Relaxed structures from a DFT study of these cases:
- tricarbonyl(trimethylenemethane)ruthenium adsorbed on a full inhibitor layer of methanesulfonic acid (bound by MeSO3H → CH3SO3* + ½ H2; 5.6 per nm²) on bare TiN(100)
- the reaction [CH3O3S]* + Ru(tmm)(CO)3 → [CH3O3S]Ru(tmm)(CO)2* + CO (Ru(tmm)(CO)3 = tricarbonyl(trimethylenemethane)ruthenium) at a full inhibitor layer of methanesulfonic acid (bound by MeSO3H → CH3SO3* + ½ H2; 5.6 per nm²) on bare TiN(100)
- the reaction Ru(tmm)(CO)3 → Ru(tmm)(CO)2* + CO* (Ru(tmm)(CO)3 = tricarbonyl(trimethylenemethane)ruthenium) at a full inhibitor layer of methanesulfonic acid (bound by MeSO3H → CH3SO3* + ½ H2; 5.6 per nm²) on bare TiN(100)
- tricarbonyl(trimethylenemethane)ruthenium adsorbed on a full inhibitor layer of methanesulfonic acid (bound by MeSO3H → CH3SO3* + ½ H2; 5.6 per nm²), less one molecule per cell, on bare TiN(100)
- the reaction Ru(tmm)(CO)3 → Ru(tmm)(CO)2* + CO* (Ru(tmm)(CO)3 = tricarbonyl(trimethylenemethane)ruthenium) at a full inhibitor layer of methanesulfonic acid (bound by MeSO3H → CH3SO3* + ½ H2; 5.6 per nm²), less one molecule per cell, on bare TiN(100)
- the reaction [CH3O3S]* + Ru(tmm)(CO)3 → [CH3O3S]Ru(tmm)(CO)2* + CO (Ru(tmm)(CO)3 = tricarbonyl(trimethylenemethane)ruthenium) at a full inhibitor layer of methanesulfonic acid (bound by MeSO3H → CH3SO3* + ½ H2; 5.6 per nm²), less one molecule per cell, on bare TiN(100)

They can include metastable forms and reference structures, such as a clean host or a free molecule. Learned potentials proposed many of the starting structures, and made any amorphous part.

A slab (C16H33N80O30RuS9Ti80), relaxed in r2SCAN+rVV10 with the first 80 atoms held:
249
Lattice="13.3585 0 0 0 13.3585 0 0 0 27.5" pbc="T T F"
N 0 0 6
N 6.679 0 6
Ti 4.676 0.668 6
Ti 11.355 0.668 6
N 2.672 1.336 6
N 9.351 1.336 6
Ti 0.668 2.004 6
Ti 7.347 2.004 6
N 5.343 2.672 6
N 12.023 2.672 6
Ti 3.34 3.34 6
Ti 10.019 3.34 6
N 1.336 4.008 6
N 8.015 4.008 6
Ti 6.011 4.676 6
Ti 12.691 4.676 6
N 4.008 5.343 6
N 10.687 5.343 6
Ti 2.004 6.011 6
Ti 8.683 6.011 6
N 0 6.679 6
N 6.679 6.679 6
Ti 4.676 7.347 6
Ti 11.355 7.347 6
N 2.672 8.015 6
N 9.351 8.015 6
Ti 0.668 8.683 6
Ti 7.347 8.683 6
N 5.343 9.351 6
N 12.023 9.351 6
Ti 3.34 10.019 6
Ti 10.019 10.019 6
N 1.336 10.687 6
N 8.015 10.687 6
Ti 6.011 11.355 6
Ti 12.691 11.355 6
N 4.008 12.023 6
N 10.687 12.023 6
Ti 2.004 12.691 6
Ti 8.683 12.691 6
Ti 0 0 8.112
Ti 6.679 0 8.112
N 4.676 0.668 8.112
N 11.355 0.668 8.112
Ti 2.672 1.336 8.112
Ti 9.351 1.336 8.112
N 0.668 2.004 8.112
N 7.347 2.004 8.112
Ti 5.343 2.672 8.112
Ti 12.023 2.672 8.112
N 3.34 3.34 8.112
N 10.019 3.34 8.112
Ti 1.336 4.008 8.112
Ti 8.015 4.008 8.112
N 6.011 4.676 8.112
N 12.691 4.676 8.112
Ti 4.008 5.343 8.112
Ti 10.687 5.343 8.112
N 2.004 6.011 8.112
N 8.683 6.011 8.112
Ti 0 6.679 8.112
Ti 6.679 6.679 8.112
N 4.676 7.347 8.112
N 11.355 7.347 8.112
Ti 2.672 8.015 8.112
Ti 9.351 8.015 8.112
N 0.668 8.683 8.112
N 7.347 8.683 8.112
Ti 5.343 9.351 8.112
Ti 12.023 9.351 8.112
N 3.34 10.019 8.112
N 10.019 10.019 8.112
Ti 1.336 10.687 8.112
Ti 8.015 10.687 8.112
N 6.011 11.355 8.112
N 12.691 11.355 8.112
Ti 4.008 12.023 8.112
Ti 10.687 12.023 8.112
N 2.004 12.691 8.112
N 8.683 12.691 8.112
Ti 4.678 0.665 10.228
Ti 11.351 0.664 10.23
Ti 0.67 2.001 10.226
Ti 7.347 2.013 10.232
Ti 3.338 3.344 10.231
Ti 10.023 3.335 10.223
Ti 6.01 4.673 10.227
Ti 12.69 4.675 10.224
N 10.687 5.342 10.248
Ti 2 6.011 10.235
Ti 8.675 5.994 10.215
Ti 4.67 7.349 10.231
Ti 11.378 7.345 10.234
N 9.352 8.016 10.234
Ti 0.666 8.689 10.235
Ti 7.328 8.688 10.214
N 12.024 9.351 10.209
Ti 3.345 10.014 10.232
Ti 10.029 10.039 10.238
Ti 12.694 11.347 10.232
Ti 6.011 11.361 10.232
Ti 2.003 12.693 10.229
Ti 8.681 12.689 10.224
N 6.682 0.004 10.261
N 13.357 -0.001 10.258
N 2.674 1.336 10.26
N 9.349 1.335 10.259
N 5.342 2.671 10.261
N 12.024 2.669 10.258
N 1.335 4.007 10.261
N 8.016 4.005 10.26
N 4.006 5.346 10.262
N 0.005 6.68 10.258
N 6.676 6.679 10.252
N 2.67 8.014 10.265
N 5.34 9.354 10.26
N 1.34 10.687 10.26
N 8.014 10.687 10.251
N 4.006 12.022 10.261
N 10.69 12.026 10.257
Ti 9.344 8.009 12.21
N 4.686 0.652 12.291
N 11.343 0.681 12.303
N 0.675 1.983 12.288
N 7.341 2.028 12.301
N 10.028 3.324 12.288
N 3.33 3.359 12.297
N 6.022 4.661 12.292
N 12.681 4.69 12.288
N 2.007 5.997 12.316
N 8.677 6.038 12.286
N 11.341 7.334 12.326
N 4.666 7.369 12.3
N 0.663 8.698 12.297
N 7.363 8.664 12.286
Ti 12.016 9.345 12.29
N 3.35 10.001 12.3
N 10.001 10.016 12.334
N 12.702 11.343 12.292
N 6.008 11.374 12.304
N 1.994 12.707 12.3
N 8.693 12.675 12.29
Ti 6.685 0.001 12.374
Ti 2.672 1.336 12.372
Ti 9.349 1.337 12.371
Ti 5.345 2.674 12.372
Ti 12.02 2.667 12.371
Ti 1.329 4.005 12.374
Ti 8.029 4.022 12.379
Ti 4.008 5.351 12.373
Ti 10.698 5.355 12.356
Ti 6.675 6.679 12.358
Ti 13.355 6.681 12.368
Ti 2.651 8.017 12.382
Ti 5.356 9.352 12.372
Ti 1.341 10.689 12.374
Ti 8.028 10.682 12.358
Ti 4.008 12.02 12.375
Ti 10.687 12.019 12.365
Ti 13.349 13.346 12.369
O 6.94 0.136 14.403
O 9.121 1.227 14.399
O 2.926 1.45 14.394
O 5.104 2.543 14.391
O 12.253 2.755 14.393
O 1.074 3.842 14.387
O 8.311 4.219 14.404
O 10.529 5.241 14.369
O 4.276 5.474 14.398
O 6.452 6.567 14.378
O 0.16 6.814 14.426
O 2.327 7.931 14.448
C 11.514 9.107 14.421
O 5.671 9.459 14.407
O 7.858 10.552 14.401
O 1.592 10.781 14.401
O 3.767 11.893 14.396
O 10.921 12.07 14.416
O 13.091 13.197 14.404
S 7.957 0.833 15.246
S 3.954 2.122 15.246
S 13.29 3.408 15.249
S 9.345 4.928 15.219
S 5.308 6.148 15.241
S 1.222 7.398 15.286
S 6.709 10.109 15.253
S 2.626 11.448 15.253
S 11.946 12.77 15.255
O 10.95 8.879 15.376
H 2.265 5.342 15.607
H 7.812 8.069 15.7
H 3.709 9.418 15.748
H 4.98 0.075 15.796
H 0.97 1.353 15.77
H 6.33 4.098 15.786
H 13.051 10.754 15.808
H 8.967 12.163 15.841
H 10.273 2.893 15.919
O 8.855 6.098 15.894
O 11.4 0.472 16.049
O 7.421 1.923 16.007
O 3.422 3.196 16.034
O 4.78 7.226 16.028
O 12.765 4.467 16.058
O 6.181 11.152 16.085
O 2.08 12.502 16.058
O 0.657 8.409 16.179
C 0.553 2.183 16.333
C 5.934 4.943 16.344
C 1.912 6.132 16.263
C 7.402 8.881 16.294
C 3.263 10.224 16.323
C 4.558 0.908 16.353
C 9.861 3.766 16.422
C 12.555 11.551 16.356
C 8.544 13.001 16.389
H 2.744 6.581 16.799
H 3.705 0.586 16.946
H 13.068 1.86 16.939
H 1.319 2.673 16.929
H 6.717 5.437 16.916
H 1.134 5.778 16.933
H 6.609 8.514 16.942
H 8.184 9.376 16.87
H 2.424 9.863 16.915
H 4.006 10.716 16.946
H 11.704 11.174 16.922
H 9.299 0.139 16.992
H 5.316 1.399 16.958
H 8.972 3.5 16.989
H 10.611 4.256 17.037
H 5.101 4.64 16.974
H 13.266 12.05 17.009
H 7.682 12.689 16.974
H 12.216 6.175 17.739
H 11.007 8.333 17.658
Ru 0.4 8.454 18.512
C 11.498 8.617 18.58
C 12.652 6.487 18.682
C 0.8 10.256 18.845
C 2.126 7.862 18.959
H 11.133 9.51 19.074
H 13.174 5.725 19.248
O 1.003 11.332 19.21
O 3.142 7.495 19.362
C 12.086 7.594 19.375
C 12.913 8.096 20.447
H 0.11 7.385 21.047
H 12.593 8.989 20.971

A slab (C15H33N80O29RuS9Ti80), relaxed in r2SCAN+rVV10 with the first 80 atoms held:
247
Lattice="13.3585 0 0 0 13.3585 0 0 0 27.5" pbc="T T F"
N 0 0 6
N 6.679 0 6
Ti 4.676 0.668 6
Ti 11.355 0.668 6
N 2.672 1.336 6
N 9.351 1.336 6
Ti 0.668 2.004 6
Ti 7.347 2.004 6
N 5.343 2.672 6
N 12.023 2.672 6
Ti 3.34 3.34 6
Ti 10.019 3.34 6
N 1.336 4.008 6
N 8.015 4.008 6
Ti 6.011 4.676 6
Ti 12.691 4.676 6
N 4.008 5.343 6
N 10.687 5.343 6
Ti 2.004 6.011 6
Ti 8.683 6.011 6
N 0 6.679 6
N 6.679 6.679 6
Ti 4.676 7.347 6
Ti 11.355 7.347 6
N 2.672 8.015 6
N 9.351 8.015 6
Ti 0.668 8.683 6
Ti 7.347 8.683 6
N 5.343 9.351 6
N 12.023 9.351 6
Ti 3.34 10.019 6
Ti 10.019 10.019 6
N 1.336 10.687 6
N 8.015 10.687 6
Ti 6.011 11.355 6
Ti 12.691 11.355 6
N 4.008 12.023 6
N 10.687 12.023 6
Ti 2.004 12.691 6
Ti 8.683 12.691 6
Ti 0 0 8.112
Ti 6.679 0 8.112
N 4.676 0.668 8.112
N 11.355 0.668 8.112
Ti 2.672 1.336 8.112
Ti 9.351 1.336 8.112
N 0.668 2.004 8.112
N 7.347 2.004 8.112
Ti 5.343 2.672 8.112
Ti 12.023 2.672 8.112
N 3.34 3.34 8.112
N 10.019 3.34 8.112
Ti 1.336 4.008 8.112
Ti 8.015 4.008 8.112
N 6.011 4.676 8.112
N 12.691 4.676 8.112
Ti 4.008 5.343 8.112
Ti 10.687 5.343 8.112
N 2.004 6.011 8.112
N 8.683 6.011 8.112
Ti 0 6.679 8.112
Ti 6.679 6.679 8.112
N 4.676 7.347 8.112
N 11.355 7.347 8.112
Ti 2.672 8.015 8.112
Ti 9.351 8.015 8.112
N 0.668 8.683 8.112
N 7.347 8.683 8.112
Ti 5.343 9.351 8.112
Ti 12.023 9.351 8.112
N 3.34 10.019 8.112
N 10.019 10.019 8.112
Ti 1.336 10.687 8.112
Ti 8.015 10.687 8.112
N 6.011 11.355 8.112
N 12.691 11.355 8.112
Ti 4.008 12.023 8.112
Ti 10.687 12.023 8.112
N 2.004 12.691 8.112
N 8.683 12.691 8.112
Ti 4.678 0.664 10.227
Ti 11.347 0.666 10.228
Ti 0.67 1.998 10.226
Ti 7.347 2.012 10.231
Ti 3.339 3.344 10.23
Ti 10.024 3.342 10.225
Ti 6.011 4.674 10.227
Ti 12.692 4.676 10.224
Ti 1.998 6.008 10.234
Ti 8.673 5.996 10.218
Ti 4.666 7.349 10.234
Ti 11.368 7.322 10.217
N 9.351 8.016 10.235
Ti 0.687 8.682 10.22
Ti 7.328 8.684 10.217
N 12.021 9.351 10.234
Ti 3.346 10.017 10.231
Ti 10.005 10.045 10.222
Ti 6.016 11.359 10.235
Ti 12.702 11.369 10.216
Ti 2.006 12.692 10.229
Ti 8.681 12.689 10.224
N -0.001 0.003 10.255
N 6.681 0.003 10.262
N 2.675 1.337 10.26
N 9.349 1.337 10.259
N 5.342 2.671 10.26
N 12.024 2.67 10.258
N 1.334 4.005 10.261
N 8.016 4.005 10.261
N 4.006 5.345 10.262
N 10.686 5.34 10.251
N 0.004 6.679 10.253
N 6.674 6.679 10.255
N 2.673 8.013 10.264
N 5.34 9.353 10.262
N 1.341 10.688 10.255
N 8.011 10.687 10.254
N 4.009 12.021 10.262
N 10.688 12.026 10.252
Ti 9.357 8.016 12.215
Ti 12.018 9.349 12.213
N 4.686 0.651 12.291
N 11.342 0.681 12.296
N 0.676 1.982 12.287
N 7.341 2.027 12.3
N 10.029 3.325 12.291
N 3.33 3.358 12.296
N 6.021 4.662 12.293
N 12.68 4.691 12.29
N 2.005 5.997 12.312
N 8.678 6.041 12.289
N 4.662 7.368 12.302
N 11.346 7.362 12.342
N 0.647 8.704 12.294
N 7.364 8.664 12.289
N 3.348 10 12.299
N 12.697 11.328 12.287
N 6.009 11.373 12.308
N 1.995 12.707 12.299
N 8.693 12.674 12.288
Ti 6.686 -0.001 12.374
Ti 2.674 1.335 12.371
Ti 9.351 1.338 12.371
Ti 5.346 2.673 12.371
Ti 12.02 2.668 12.372
Ti 1.328 4.006 12.375
Ti 8.027 4.021 12.379
Ti 4.006 5.348 12.373
Ti 10.696 5.353 12.362
Ti 6.674 6.681 12.363
Ti 13.346 6.685 12.361
Ti 2.653 8.015 12.377
Ti 5.353 9.352 12.375
N 10.027 10.005 12.352
Ti 1.34 10.688 12.366
Ti 8.025 10.679 12.364
Ti 4.008 12.018 12.376
Ti 10.683 12.012 12.359
Ti 13.351 13.35 12.361
O 6.941 0.13 14.403
O 9.121 1.224 14.398
O 2.933 1.449 14.391
O 5.109 2.542 14.39
O 12.266 2.74 14.388
O 1.085 3.839 14.389
O 8.304 4.208 14.399
O 10.522 5.237 14.377
O 4.259 5.469 14.4
O 6.433 6.568 14.383
O 0.15 6.796 14.412
O 2.314 7.928 14.439
O 5.654 9.459 14.409
O 7.844 10.55 14.406
O 1.582 10.786 14.396
O 3.767 11.874 14.404
O 10.904 12.087 14.393
O 13.086 13.201 14.382
S 7.959 0.825 15.246
S 3.959 2.121 15.244
S 13.308 3.381 15.248
S 9.334 4.915 15.221
S 5.29 6.144 15.244
S 11.943 12.768 15.233
S 1.19 7.422 15.267
S 6.694 10.104 15.258
S 2.613 11.449 15.253
H 0.995 1.321 15.746
H 2.286 5.412 15.688
H 7.798 8.063 15.693
H 12.912 10.676 15.712
H 4.98 0.071 15.795
H 6.326 4.099 15.78
H 3.649 9.4 15.789
H 8.968 12.152 15.834
H 10.269 2.878 15.901
O 8.836 6.08 15.898
O 11.411 0.463 16.046
O 7.422 1.912 16.012
O 3.426 3.195 16.033
O 4.755 7.215 16.036
O 2.074 12.515 16.047
O 12.78 4.423 16.076
O 0.611 8.473 16.099
O 6.168 11.143 16.094
C 0.577 2.145 16.316
C 5.925 4.938 16.343
C 1.856 6.194 16.309
C 7.384 8.87 16.292
C 3.22 10.227 16.349
C 12.54 11.518 16.29
C 4.56 0.906 16.351
C 9.856 3.746 16.413
C 8.548 12.99 16.385
H 10.799 8.716 16.543
H 11.661 6.407 16.778
H 3.707 0.588 16.945
H 13.094 1.816 16.92
H 1.341 2.632 16.916
H 6.706 5.435 16.914
H 1.04 5.811 16.916
H 2.625 6.68 16.905
H 6.588 8.494 16.93
H 8.162 9.356 16.878
H 2.371 9.9 16.947
H 11.706 11.222 16.921
H 13.34 11.953 16.883
H 9.305 0.125 16.987
H 5.32 1.395 16.956
H 8.97 3.473 16.981
H 10.606 4.236 17.028
H 5.096 4.625 16.972
H 3.976 10.715 16.96
H 7.688 12.677 16.971
C 10.968 8.855 17.607
C 11.786 6.589 17.839
H 10.547 9.747 18.057
Ru 13.09 8.383 18.24
C 11.142 7.707 18.432
H 12.027 5.73 18.452
C 0.282 10.071 18.855
C 1.135 7.496 19.113
O 0.545 11.079 19.35
O 1.914 6.928 19.746
C 11.619 8.024 19.76
H 11.243 8.918 20.244
H 11.859 7.206 20.429
